First-principles data

Within r²SCAN, Ga5Al2P4Sb3 in No. 160 (biaxially strained by +2.4% in the (10-10) plane) is found to have a strain perpendicular to the (10-10) plane of -1.373 %.
Within r²SCAN, LuNi4Ga2Al in No. 166 (biaxially strained by +0.5% in the (10-10) plane) is found to have a strain perpendicular to the (10-10) plane of -0.436 %.
Within r²SCAN, BaZrN2 in R-3m (+0.8% biaxial strain in the (10-10) plane) is found to have a strain perpendicular to the (10-10) plane of -0.426 %.
HgZnO2 in No. 166 (biaxially strained by -0.8% in the (10-10) plane) was studied in HSE (remark: doubtful: a label or description may not fit the structure that was computed), where its strain perpendicular to the (10-10) plane equals 0.754 %.
Within HSE, Cs3K2AgSb2 in No. 166 (biaxially strained by -3.6% in the (10-10) plane) is found to have a strain perpendicular to the (10-10) plane of 2.246 %.
Within r²SCAN, CaCoNi2Ga4 in No. 166 (biaxially strained by +0.75% in the (10-10) plane) is found to have a strain perpendicular to the (10-10) plane of -0.567 %.
Within r²SCAN, TiNb3CN3 in No. 160 (biaxially strained by -1.5% in the (10-10) plane) is found to have a strain perpendicular to the (10-10) plane of 1.155 %.
CrB2 in R-3m (+1.2% biaxial strain in the (10-10) plane) was studied in r²SCAN, where its strain perpendicular to the (10-10) plane equals -0.475 %.